{"formula": "theta-Al2O3", "case": "Ga_Al-H_i pair, C1-symmetric defect with net charge -1", "xc": "PBEsol at r2SCAN's lattice", "mean separation of the defect's hydrogen atom from 2 neighbouring aluminum atoms [Å]": 1.629}